With r2SCAN+rVV10, we obtain for a Cl atom (bonded to Sn; one of 2 alike) of intact adsorbed SnCl4 on hydroxyl-covered monoclinic HfO2(-111) with OH densities of 2.3 nm⁻² (terminal) and 2.3 nm⁻² (bridging) (adsorption density 0.76 nm⁻²) (remark: a bond of the surface opens) a chlorine–tin bond length of 2.40 Å and a vertical distance above the highest heavy atom of the adsorbate-free surface of 1.1 Å.